formula  system  functional  remark  result
the reactant complex of the gas-phase abstraction Ru(CH2CHCH2)2(cod) + H → Ru(cyclo[CH2CH2CHCHCH2CHCHCH])(CH2CHCH2)2 + H2  doublet; cod: 1,5-cyclooctadiene  ωB97X-D3(BJ)  -  entropy change from the isolated reactants at 298 K and 1 bar -68.6 J/(mol K); length of the extra ruthenium-hydrogen bond connecting the two reaction partners 1.59 Å; Ru-H MBO (additional reactant–reactant bond) 0.68; length of the extra carbon-hydrogen bond connecting the two reaction partners 2.03 Å; net charge of the first reactant fragment from Hirshfeld population analysis 0.03 e; fragment spin population of reactant 1 1.00
reactant complex of the gas-phase silylation Cu(acac)2 + SiHCl3 → Cu(SiCl3)(acac) + Hacac  doublet; Hacac: acetylacetone (enol), acac: acetylacetonate  ωB97X-D3(BJ)  -  entropy change from the isolated reactants at 298 K and 1 bar -152.3 J/(mol K); net charge of the first reactant fragment from Hirshfeld population analysis -0.01 e; fragment spin population of reactant 1 1.01
the reactant complex of the gas-phase ligand exchange SiH2I2 + Al(C2H5)3 → SiH2ICH2CH3 + Al(C2H5)2I  singlet  ωB97X-D3(BJ)  -  entropy change from the isolated reactants at 298 K and 1 bar -180.5 J/(mol K); net charge of the first reactant fragment from Hirshfeld population analysis 0.27 e
the reactant complex of the gas-phase ligand exchange ScBr3 + BCl3 → ScBr2Cl + BBrCl2  singlet  ωB97X-D3(BJ)  -  entropy change from the isolated reactants at 298 K and 1 bar -147.2 J/(mol K); net charge of the first reactant fragment from Hirshfeld population analysis -0.26 e
pre-reaction complex for the gas-phase abstraction reaction Ga(C2H5)3 + Br → Ga(C2H4)(C2H5)2 + HBr  S = 1/2  ωB97X-D3(BJ)  -  entropy change from the isolated reactants at 298 K and 1 bar -104.6 J/(mol K); length of the extra gallium-bromine bond connecting the two reaction partners 2.34 Å; Ga-Br MBO (additional reactant–reactant bond) 0.95; net charge of the first reactant fragment from Hirshfeld population analysis 0.28 e; fragment spin population of reactant 1 0.97
pre-reactive complex for gas-phase ligand exchange between IrH2F4 and SiH4 to form IrH3F3 and SiH3F  S = 1/2  ωB97X-D3(BJ)  a species has a lower, rearranged form  entropy change from the isolated reactants at 298 K and 1 bar -134.1 J/(mol K)
intermediate of the gas-phase ligand exchange Pt(CH3)2(cod) + GeH4 → PtH(CH3)(cod) + GeH3CH3  singlet, whose only reacting bonds are the old Pt-C and the new Pt-H; cod: 1,5-cyclooctadiene  ωB97X-D3(BJ)  -  entropy change from the isolated reactants at 298 K and 1 bar -161.9 J/(mol K); length of the extra platinum-germanium bond connecting the two reaction partners 2.47 Å; Pt-Ge MBO (additional reactant–reactant bond) 0.74; net charge of the first reactant fragment from Hirshfeld population analysis 0.20 e
the reactant complex of the gas-phase ligand exchange ReF6 + AlI3 → ReF5I + AlFI2  doublet  ωB97X-D3(BJ)  -  entropy change from the isolated reactants at 298 K and 1 bar -159.2 J/(mol K); net charge of the first reactant fragment from Hirshfeld population analysis 0.26 e; fragment spin population of reactant 1 1.00
an intermediate of the gas-phase ligand exchange MoH(O)2Br + BH3 → MoH2(O)2 + BH2Br  singlet, with both the old and the new bonds  ωB97X-D3(BJ)  -  entropy change from the isolated reactants at 298 K and 1 bar -153.3 J/(mol K); length of the extra molybdenum-boron bond connecting the two reaction partners 2.36 Å; Mo-B MBO (additional reactant–reactant bond) 0.34; length of the extra molybdenum-hydrogen bond connecting the two reaction partners 2.17 Å; Mo-H MBO (additional reactant–reactant bond) 0.15; net charge of the first reactant fragment from Hirshfeld population analysis 0.13 e
product complex of the gas-phase protolysis PtF6 + CH3CH(CH3)OH → Pt(CH3CH(CH3)O)F5 + HF  total spin 1  ωB97X-D3(BJ)  -  entropy change from the isolated reactants at 298 K and 1 bar -132.2 J/(mol K); net charge of the first reactant fragment from Hirshfeld population analysis -0.44 e; fragment spin population of reactant 1 1.05
product complex of the gas-phase protonolysis Ta(N(CH3)2)5 + N2H4 → Ta(N(CH3)2)4(NH2NH) + HN(CH3)2  spin multiplicity 1  ωB97X-D3(BJ)  -  entropy change from the isolated reactants at 298 K and 1 bar -187.5 J/(mol K); net charge of the first reactant fragment from Hirshfeld population analysis 0.01 e
gas-phase adduct of RhCl3 with SiHCl3 preceding the silylation step that forms Rh(SiCl3)Cl2 and HCl  spin multiplicity 1  ωB97X-D3(BJ)  a ground state's spin is unsure  entropy change from the isolated reactants at 298 K and 1 bar -170.2 J/(mol K)
reactant complex of the gas-phase abstraction SiH(N(CH3)2)3 + Cl → Si(N(CH3)2)3 + HCl  S = 1/2  ωB97X-D3(BJ)  -  entropy change from the isolated reactants at 298 K and 1 bar -118.4 J/(mol K); length of the extra silicon-chlorine bond connecting the two reaction partners 3.07 Å; Si-Cl MBO (additional reactant–reactant bond) 0.13; length of the extra nitrogen-chlorine bond connecting the two reaction partners 2.41 Å; N-Cl MBO (additional reactant–reactant bond) 0.42; net charge of the first reactant fragment from Hirshfeld population analysis 0.27 e
the reactant complex of the gas-phase oxidative addition Rh(acac)(CO) + PH3 → RhH(acac)(PH2)(CO)  singlet; acac: acetylacetonate  ωB97X-D3(BJ)  -  entropy change from the isolated reactants at 298 K and 1 bar -154.2 J/(mol K); net charge of the first reactant fragment from Hirshfeld population analysis -0.17 e
prereaction complex for gas-phase formation of Hf(CH3S)F3 and HF from HfF4 and CH3SH by protonolysis  spin multiplicity 1  ωB97X-D3(BJ)  -  entropy change from the isolated reactants at 298 K and 1 bar -137.2 J/(mol K); net charge of the first reactant fragment from Hirshfeld population analysis -0.27 e
prereaction complex for gas-phase formation of Al(PH2)Cl2 and HCl from AlCl3 and PH3 by protonolysis  spin multiplicity 1  ωB97X-D3(BJ)  -  entropy change from the isolated reactants at 298 K and 1 bar -138.1 J/(mol K); net charge of the first reactant fragment from Hirshfeld population analysis -0.35 e